First-principles data

| Formula | Symmetry | System | Theory | Result | measured |
|---|---|---|---|---|---|
| hexagonal Bi3LuPbSi3O13 | P6_3, hexagonal | temperature: 300 | r²SCAN | lattice thermal conductivity along c at 300 K by the Boltzmann equation in r2SCAN 1.45 W/(m K) | - |
| rhombohedral VThN3 | R3c, rhombohedral | temperature: 300 | r²SCAN | lattice thermal conductivity along c at 300 K by the Boltzmann equation in r2SCAN 5.17 W/(m K) | - |
| tetragonal AlGaAg2Te4 | I-42m, tetragonal | temperature: 300 | r2SCAN+rVV10 | lattice thermal conductivity along c at 300 K by the Boltzmann equation in r2SCAN 1.19 W/(m K) | - |
| rhombohedral Sn3Co4Ge3Te6 | R-3, rhombohedral | temperature: 300 | r²SCAN | lattice thermal conductivity along c at 300 K by the Boltzmann equation in r2SCAN 3.72 W/(m K) | - |
| tetragonal PdZn4O5 | P4_2/mmc, tetragonal | temperature: 300, grain: 20 | r²SCAN | lattice thermal conductivity along c at 300 K by the Boltzmann equation in r2SCAN 17.14 W/(m K) | - |
| LaAcAl2O6 | Fm-3m | temperature: 300 | r²SCAN | lattice thermal conductivity along c at 300 K by the Boltzmann equation in r2SCAN 9.02 W/(m K) | - |
| rhombohedral ZnCdTeSe | R3m, rhombohedral | temperature: 300, grain: 50 | r²SCAN | lattice thermal conductivity along c at 300 K by the Boltzmann equation in r2SCAN 6.37 W/(m K); share of the lattice thermal conductivity in r2SCAN at 300 K that is left in grains of 50 nm 39 % | - |
| GaPO4 | I-4 | temperature: 300 | r2SCAN+rVV10 | lattice thermal conductivity along c at 300 K by the Boltzmann equation in r2SCAN 5.24 W/(m K) | - |
| orthorhombic Be2SiO4 | Pmn2_1, orthorhombic | temperature: 300 | r²SCAN | lattice thermal conductivity along c at 300 K by the Boltzmann equation in r2SCAN 86.14 W/(m K) | - |
| trigonal AlMgLiF6 | P321, trigonal | temperature: 300 | r²SCAN | lattice thermal conductivity along c at 300 K by the Boltzmann equation in r2SCAN 5.92 W/(m K) | - |
| Ag2ZnSnO4 | P2/m | temperature: 300, grain: 50 | r²SCAN | lattice thermal conductivity along c at 300 K by the Boltzmann equation in r2SCAN 16.06 W/(m K); share of the lattice thermal conductivity in r2SCAN at 300 K that is left in grains of 50 nm 47 % | - |
| tetragonal Zn2MgAs2 | I4_1/acd, tetragonal | temperature: 300 | r2SCAN+rVV10 | lattice thermal conductivity along c at 300 K by the Boltzmann equation in r2SCAN 1.52 W/(m K) | - |
| orthorhombic HfPbO4 | Cmmm, orthorhombic | temperature: 300, grain: 20 | r²SCAN | lattice thermal conductivity along c at 300 K by the Boltzmann equation in r2SCAN 28.53 W/(m K) | - |
| orthorhombic AlMgSiAs3 | C222_1, orthorhombic | temperature: 300 | r²SCAN | lattice thermal conductivity along c at 300 K by the Boltzmann equation in r2SCAN 30.53 W/(m K) | - |
| tetragonal Al2Os3Ge2Si | P-4n2, tetragonal | temperature: 300 | r²SCAN | lattice thermal conductivity along c at 300 K by the Boltzmann equation in r2SCAN 2.01 W/(m K) | - |
| cubic PaRbO3 | Pm-3m, cubic | temperature: 300 | r²SCAN | lattice thermal conductivity along c at 300 K by the Boltzmann equation in r2SCAN 7.98 W/(m K) | - |
| monoclinic WSr3O6 | P2_1/c, monoclinic | temperature: 300 | r²SCAN | lattice thermal conductivity along c at 300 K by the Boltzmann equation in r2SCAN 1.47 W/(m K) | - |
| AlWO4 | C2/m | temperature: 300 | r²SCAN | lattice thermal conductivity along c at 300 K by the Boltzmann equation in r2SCAN 27.62 W/(m K) | - |
| cubic AlAcO3 | Pm-3m, cubic | temperature: 300 | r²SCAN | lattice thermal conductivity along c at 300 K by the Boltzmann equation in r2SCAN 15.80 W/(m K) | - |
| orthorhombic B2S3 | Imm2, orthorhombic | temperature: 300 | r²SCAN | lattice thermal conductivity along c at 300 K by the Boltzmann equation in r2SCAN 39.08 W/(m K) | - |
| chalcopyrite ZnGeN2 | - | temperature: 300 | r²SCAN | lattice thermal conductivity along c at 300 K by the Boltzmann equation in r2SCAN 69.26 W/(m K) | - |
| rhombohedral Sn3Co2Te3 | R-3, rhombohedral | temperature: 300 | r²SCAN | lattice thermal conductivity along c at 300 K by the Boltzmann equation in r2SCAN 5.31 W/(m K) | CoSn1.5Te1.5 (alloy, ternary skutterudite, rhombohedral, R-3): thermal conductivity = 0.6 W/(m K) (300 K) |
| BaPbSi | Pmn21 | temperature: 300 | r²SCAN | lattice thermal conductivity along c at 300 K by the Boltzmann equation in r2SCAN 0.46 W/(m K) | - |
| ZnBeO2 | I-42d | temperature: 300 | r²SCAN | lattice thermal conductivity along c at 300 K by the Boltzmann equation in r2SCAN 23.50 W/(m K) | - |